First-principles data

Li2Ba2CeO5 (C2/m); HSE06 (on a learned potential's structures, which DFT didn't relax again where its forces were small, with any size correction from that potential's own relaxations, and in HSE06's lattice); HSE06-calculated migration energy Em of H_i along the easiest route 0.497 eV